DFT results

formula; symmetry; functional; result; lab value
Rb2AgVS4; Fddd; DFT (r2SCAN); E_f -1.1 eV/atom; -
B4C; Cm; PBE0; T_D 1557 K; B4C (R-3m): Debye temperature 1370 K (calorimetric)
Sr-122; I4/mmm; r²SCAN+D3; m_spin(Fe) 2.82 μB; ordered moment 0.94 μB (for Fe)
LaAl; Cmcm; vdW-DF-cx; E_f -0.4 eV/atom; -